an In vacancy near the interface of HfO2 on In-terminated InAs(001), 1.0 Å into the InAs from interface 2, the lower cation-terminated (001) face of InAs against HfO2, at a site bonded to 2 As + 2 O / hybrid DFT (HSE06) (remark: one site in one model; the defect moves or rebonds away from this site) / integrated spin density in charge state +3 0.00 μB / shortest O-As internuclear distance across the vacancy with the defect in charge state +3 1.76 angstrom
single free-standing layer of hexagonal BN, recoil ejection of N from the surface, kick 50° from the outward normal at a random open azimuth to the outermost N, which has 3 N-B bonds to the surface, 4.06 nm² cell at 0 K / r2SCAN molecular dynamics (remark: not checked against measurements) / outward E_kin of N after escape (estimate for 21.58 eV recoil) 1.02 eV / outward E_kin of N after escape (estimate for 22.62 eV recoil) 2.50 eV / outward E_kin of N after escape (estimate for 29.2 eV recoil) 8.95 eV
borosilicate glass with a 4:15 molar ratio of boron to silicon (model composition Si30B8O72), one HF molecule, guest in the most stable position of one cell, its centre 2.53 Å from the nearest atom of the empty glass, nearest guest–host pair H–O at 1.62 Å / rev-vdW-DF2 on r2SCAN+rVV10 geometries (remark: not checked against measurements; the glass is a bond-switching model) / solution energy (relative to the free gas, negative if bound) -0.51 eV
reaction Ru(C2H5)Cp(CO)2* → Ru(C2H5)Cp(CO)* + CO* on Ru(0001) precovered with 5.0 O per nm², supercell area of 1.59 nm² / harmonic transition-state theory on RPBE//rev-vdW-DF2 (remark: may be too fast, as any rise to the separated fragments isn't counted) / log10 of the reactive sticking probability at 300 °C, assuming no blocking by the layer -9.7